First-principles data

gaseous W(OMe)3, name: trimethoxotungsten | binary-encounter-Bethe (BEB) theory on Hartree-Fock orbitals with an ωB97M-V threshold (remark: not checked against measurements; Hartree-Fock's electronic state may differ from DFT's) | total electron-impact ionization cross section at the peak 18.2 Å² | electron energy E_max at peak ionization cross section 80 eV
amorphous In-Zn oxide (In:Zn = 1:3), O atom (bonded to 1 In and 3 Zn at 1.96 to 2.32 Å), defect-free, quenched sample 3 | LAK on r²SCAN geometries (remark: such values missed their lab check; a learned potential made the glass) | nuclear quadrupole coupling constant C_Q of ¹⁷O -2.37 MHz
gas-phase reaction SiCl3(CH2CH2CH3) + Si(NH2)(OSiH3)3 → Si(OSiH3)3(NHSiCl2(CH2CH2CH3)) + HCl, second reactant: a molecular model of an amino group on oxide; surface modeled: silicon oxynitride | ωB97X-D3(BJ) | change in entropy from reactants to products at 298 K and 1 bar -63.3 J/(mol K) | vibrational zero-point term in ΔrH -8.5 kJ mol⁻¹
amorphous Ga2O3, O atom (bonded to 3 Ga; 3.98 Å from the defect) at an O vacancy (charge +2; the missing O was bonded to 3 Ga; nearest metals Ga at 2.6 Å, Ga at 2.8 Å, Ga at 2.8 Å, Ga at 3.0 Å and Ga at 3.2 Å) | HSE06 on r²SCAN geometries (remark: such values missed their lab check; a learned potential made the glass) | nuclear quadrupole coupling constant C_Q of ¹⁷O 6.05 MHz
reaction Ir(acac)3* → Ir(CH3C(O)CC(CH3)O)(acac)2* + H* on Ir(111) precovered with 15.5 Si per nm², 1.61 nm² cell, acac: acetylacetonate | rev-vdW-DF2 (remark: this method missed its lab check on clean surfaces' barriers; it binds differently on the clean surface; the clean surface's cell may differ in width) | transition-state destabilisation relative to the clean surface, both energies referenced to the gas (positive = less stable) 1.65 eV
electron-induced dipolar dissociation of gaseous ZrHF into F⁻ and ZrH⁺ | PBE0-D3(BJ)//ωB97X-D3(BJ) (remark: not checked against measurements) | thermochemical reaction threshold ΔE(0 K) 10.03 eV
COOH* dissociation to CO* + OH* on NiSi2(111)-Si | optB88-vdW//rev-vdW-DF2 (remark: not checked against measurements) | reaction energy at infinite separation of the adsorbed species -0.41 eV
the gas-phase reaction Ir(EtCp)(chd) + H2 → IrH(chd) + EtCpH, chd: 1,3-cyclohexadiene | ωB97M-V//PBE0-D3(BJ) (remark: not checked against measurements) | 298 K reaction enthalpy 255.4 kJ mol⁻¹ | ΔG (298 K, 1 bar) 231 kJ mol⁻¹ | ΔG (500 K, 1 bar) 213 kJ mol⁻¹ | ΔG (700 K, 1 bar) 197 kJ mol⁻¹
BN (space group F-43m), silicon at the boron position, defect charge of -1 | r2SCAN meta-GGA | mean Bader charge on 2 N atoms at 3.9 Å from the defect centre -2.16 e | mean Bader charge on 2 B atoms at 4.4 Å from the defect centre 2.20 e | mean Bader charge on 2 B atoms at 5.0 Å from the defect centre 2.20 e
gaseous Ru(C2H4)(CO)⁺, doublet, cation of: carbonyl(ethylene)ruthenium | r²SCAN-D4//ωB97X-D3(BJ) | electronic energy difference E(quartet) − E(doublet) 0.54 eV
vanadium–chromium neutral-atom pair in isolation, lowest state found, E_int/Vnn, with Vnn the nuclear repulsion energy | scalar-relativistic r²SCAN (remark: not checked against measurements; r2SCAN's free V atom has a configuration that isn't the lowest in CCSD(T)) | screening function at an interatomic distance of 1.4 Å 0.000290 | screening function at an interatomic distance of 1.5 Å 4.46e-05 | screening function at an interatomic distance of 1.6 Å -0.000126 | screening function at an interatomic distance of 1.8 Å -0.000238
gas-phase dissociative electron attachment e⁻ + InCl2(NMe2) → InCl(NMe2)⁻ + Cl | B2GP-PLYP-D3(BJ)//ωB97X-D3(BJ) (remark: not checked against measurements) | thermochemical reaction threshold ΔE(0 K) 1.12 eV
amorphous In-Ga-Zn oxide (In:Ga:Zn = 2:1:1), O atom (bonded to 3 In and 1 Ga at 1.87 to 2.53 Å), defect-free, quenched sample 2 | LAK on r²SCAN geometries (remark: such values missed their lab check; a learned potential made the glass) | nuclear quadrupole coupling constant C_Q of ¹⁷O 2.35 MHz
the reaction CHCHO* → C2H2* + O* on Rh(111) | harmonic transition-state theory on RPBE//rev-vdW-DF2 | log10 kf(200 °C) in s⁻¹ -1.8 | log10 kf(300 °C) in s⁻¹ 0.7 | log10 kf(400 °C) in s⁻¹ 2.5 | log10 of the reverse rate constant in s⁻¹ at 300 °C, per site at unit coverages -0.6
the aqueous cleavage of the Si-Si bond of SiH(SiH3)2-SiH3 (a cluster model of silicon) by water (helped by ethylenediamine), 3 further explicit waters, etchant at 1 mol/L, associative path | ωB97M-V/C-PCM//B3LYP-D4 (remark: this method missed its lab check) | Gibbs energy change ΔG for forming the prereaction complex from the separated reactants at 25 °C 29.0 kJ mol⁻¹ | G(TS1) − G(separated reactants) for Si–O formation at 25 °C 69.3 kJ mol⁻¹ | Gibbs free energy of the first intermediate (adduct) relative to the separated reactants at 25 °C 60.0 kJ mol⁻¹ | free-energy change at 25 °C on going from the separated reactants to the second transition state (in which Si–Si breaks and H is transferred) 75.5 kJ mol⁻¹ | Gibbs free energy of the second intermediate (bond cleaved, new group on the central atom) relative to the separated reactants at 25 °C 71.8 kJ mol⁻¹ | free energy of the H-transfer transition state TS3 relative to the isolated reactants at 25 °C 82.4 kJ mol⁻¹
fcc Rh(111) / 4 atomic planes of fcc Ir(111) / fcc Rh(111) junction, bottom layer first, strain ≤ 0.8%, close-packed directions parallel, both leads aligned | RPBE (remark: the same calculation in r2SCAN missed its lab check; an idealized interface; a lower structure may exist) | work of adhesion between the Ir and the upper Rh 3.95 J m⁻²
amorphous Si3N4 with 4.3 NH2 and 4.3 NH per nm², reaction N-[C3H7Cl2Si]* + HfCl4 → N-HfCl3* + [C3H7Cl2Si]Cl at a full inhibitor layer of trichloro(propyl)silane (bound by Si(nPr)Cl3 + H* → SiC3H7Cl2* + HCl; 2.6 per nm²), less one molecule per cell,, 1.16 nm² cell, gas at 10 Pa | transition-state theory on ωB97M-V//r²SCAN+rVV10 (remark: not checked against measurements; its edge-sharing tetrahedra may be unusually reactive; one patch of a glass that a learned potential made; the slab has a lower form; with estimated vibrations) | log10 k_des (k_des in s⁻¹) for the gaseous product at 250 °C 13.0
C in place of one Co atom 4.3 Å below the Co/Si-terminated CoSi(100) surface, C relaxes off the site | r²SCAN+rVV10 on rescaled rev-vdW-DF2 geometries (remark: the same calculation in rev-vdW-DF2 missed its lab check on pure metals; the slab may have a lower magnetic state; the clean slab may be magnetic; run without spin, though it may be magnetic) | reaction energy for replacing one Co with C, consuming CH4(g) and forming 2 H2(g) and ferromagnetic Co(s) 5.80 eV
the gas-phase ligand exchange IrCp(CO)2 + Al(CH3)3 → Ir(CH3)(CO)2 + Al(CH3)2Cp | ωB97X-D3(BJ) | Ir-C bond length in the first product (bond formed by the reaction) 2.06 Å | Mayer bond order of the new Ir-C bond in the first product 0.90 | charge on Ir in the first product from Hirshfeld population analysis 0.12 e | r(Al–C) for the bond formed in the second product 2.26 Å | Al–C Mayer bond order in the second product (new bond) 1.88 | Hirshfeld charge at the Al center of the second product 0.50 e
gaseous IrBr4 | PBE0-D3(BJ) (remark: a ground state's spin is unsure) | molecular dipole 0.00 D | energy of the highest occupied molecular orbital -7.43 eV | calculated HOMO–LUMO gap 2.71 eV | ZPE 7.9 kJ mol⁻¹ | standard absolute molar entropy, 298 K 427 J/(mol K) | harmonic vibrational frequency of the most intense IR band 263 cm⁻¹
gas-phase ligand-exchange reaction Rh(CH2CHCH2)3 + SiH2Cl2 → Rh(CH2CHCH2)2Cl + SiH2ClCH2CHCH2 | r²SCAN-D4//ωB97X-D3(BJ) (remark: not checked against measurements; part of the path wasn't followed, so the barrier may be higher) | enthalpy of activation at 298 K (singlet pathway, from separated reactants) 77.2 kJ mol⁻¹
organosilicate glass (SiCOH) with two methyl groups to three Si (modelled as Si27C18O45H54), one Ar atom | r²SCAN+rVV10 (remark: not checked against measurements; the glass is a bond-switching model) | solution energy at the most stable site (relative to the free gas, negative if bound, median of 5 cells) -0.22 eV | ZPE-corrected solution energy at the most stable site (relative to the free gas, negative if bound, median of 5 cells) -0.21 eV
gas-phase dissociative electron attachment e⁻ + SiMe2I → SiMeI⁻ + CH3 | B2GP-PLYP-D3(BJ)//ωB97X-D3(BJ) (remark: not checked against measurements) | thermochemical reaction threshold ΔE(0 K) 1.25 eV
the gas-phase dissociative ionization e⁻ + AuMe(PF3) → Au(PF3)⁺ + CH3 + 2 e⁻ | ωB97M-V//ωB97X-D3(BJ) (remark: not checked against measurements) | thermochemical reaction threshold ΔE(0 K) 10.45 eV